First-principles data

When BaGa2Ge2 (I4/mmm) is calculated with DFT (PBEsol), the bulk resistivity at room temperature is 44.1 μΩ·cm.
When Zr3SSeTe4 (P3m1, trigonal) is calculated with HISS, the theoretical energy band gap is 0.00 eV.
We ran DFT (PBEsol) on ZrHf5O6 (P-6, hexagonal) ([1-100], [0001] shear strain component = +4.5%) and found that its density of states within about 0.4 eV of the Fermi energy is 0.069 states/eV per atom, its E_strain is 11.38 meV per atom and its shear stress component is 6.569 GPa.
We ran MACE-MPA-0 (machine-learned potential) on PbSnBaO3 (Cc, monoclinic) and found that its shear sound speed (polycrystalline) is 1.571 km s⁻¹ and its elastic Debye temperature θD is 184.0 K.